Calculated properties

formula & space group & theory & width of the photon-energy range with indefinite permittivity [eV] & chroma in the L*a*b* color space & CIE L* & CIE a* & CIELAB yellow-blue coordinate b* & lowest plasma energy ħω_p over all polarisations [eV] \\
\hline
Mg$_{3}$Zn & Cmcm, orthorhombic & r2SCAN meta-GGA & 0.00 & 1 & 95 & 0.00 & -1 & 6.02 \\